compound	space group	case	method	remark	result
YCuSi	P4/nmm	at 6 GPa	TM	-	density of states within about 0.2 eV of the Fermi level 0.391 states/eV per atom
Co3MoRuW	R3m	-	MGGAC	-	density of states within about 0.2 eV of the Fermi level 0.807 states/eV per atom; spin polarisation near the Fermi level -19.60 %; largest spin moment on one atom 1.760 μB
InZr7	Cmmm	at 3 GPa	LDA	-	density of states within about 0.2 eV of the Fermi level 1.263 states/eV per atom
Au5Al2	I4/mmm	at 2.5 GPa	r²SCAN	-	density of states within about 0.2 eV of the Fermi level 0.252 states/eV per atom
Pd4Si	P4/nmm	-	PBEsol	-	density of states within about 0.2 eV of the Fermi level 0.393 states/eV per atom
Ba2Re2Rh2As3P	C2	at 4.5 GPa	PBEsol	-	density of states within about 0.2 eV of the Fermi level 0.383 states/eV per atom
CoGeSm	P4/nmm	on the lattice of SmCoSi	r²SCAN	-	density of states within about 0.2 eV of the Fermi level 1.510 states/eV per atom; spin polarisation near the Fermi level 61.79 %; largest spin moment on one atom 5.435 μB
Ba2BiCu4Sn3	P-4m2	-	BLYP	doubtful	density of states within about 0.2 eV of the Fermi level 0.559 states/eV per atom